Calculated properties

At the ωB97M-V//ωB97X-D3(BJ) level, gaseous HfCl2(NEt2) (name: dichloro(diethylamido)hafnium) shows a Hf 5d character of the orbital vacated on vertical ionization of 62 %, a Hf 6s character of the orbital vacated on vertical ionization of 31 %, a portion of the vertically ionised orbital falling outside the shells occupied in the free atoms of 6 % and a r_rms (ionized orbital, vertical ionization) of 1.6 Å.